HSE gives an O vacancy with added F near the interface of SiO2 on the polar faces of GaN (0.7 Å into the amorphous SiO2 from interface 1, the Ga face, (0001), of GaN against SiO2) (remark: one site in one model; not checked against measurements) a binding energy (positive if bound) relative to interstitial F 4.2 Å into the amorphous SiO2 (Fermi level at the VBM of GaN) of 2.28 eV, a binding energy (positive if bound) relative to interstitial F 4.2 Å into the amorphous SiO2 (Fermi level at mid-gap of GaN) of 3.66 eV and a binding energy (positive if bound) relative to interstitial F 4.2 Å into the amorphous SiO2 (Fermi level at the CBM of GaN) of 1.06 eV.